Sr2CeZrN4 (space group P2/m), 1 + 1 superlattice
functional: r2SCAN
hole mass (harmonic mean over directions): 0.533 m_e